| Crystal | Symmetry | Method | Mean atomic volume [A^3/atom] |
|---|---|---|---|
| BaMn3O6 | P21/c | r2SCAN+U | 13 |